Al₂CuPt₃ (P4/mmm, #123)
functional: MACE-MPA-0 (machine-learned potential)
remark: without LO-TO splitting
highest phonon wavenumber at q = 0 (without LO–TO splitting): 304 cm-1

La4TeSe3At4 (Cm)
functional: r²SCAN+D3(BJ)
mean separation ⟨d⟩ between lanthanum and its 4 closest neighbors: 3.017 Å

Cl₂FOP (P2₁/c, #14), pressure: 4 GPa
functional: MACE-MPA-0+D3(BJ) (machine-learned potential)
average volume per atom: 17.9 Å^3/atom

As₂Cr₃O₂Sr₂ (I4̄m2, #119), pressure: 8 GPa
functional: HSE06
average volume per atom: 15.6 Å^3/atom

Si₃Zr₂ (Fdd2, #43)
functional: vdW-DF-cx
DOS near E_F (about ±0.2 eV): 0.529 states/eV per atom

CoIr₃Sb₄Te₄ (R3, #146), -2.4% (0001) biaxial strain
functional: HSE06
calculated direct gap E_g,dir: 1.323 eV
strain energy: 21.99 meV/atom
average in-plane stress (tensile positive): -7.159 GPa

Al₄Nb₃TaV₄ (Pmm2, #25)
functional: vdW-DF3-opt1
DOS near E_F (about ±0.4 eV): 0.877 states/eV per atom

Hg₂MgO₃ (Pmm2, #25)
functional: r2SCAN
formation energy per atom: -1.09 eV atom⁻¹